Simulation summary

WC run on NiCu (P4/nmm) finished: net magnetic moment μ = 0.2 Bohr magnetons per atom
PBE run on rutile-type VF2 finished: net magnetic moment μ = 1.0 Bohr magnetons per atom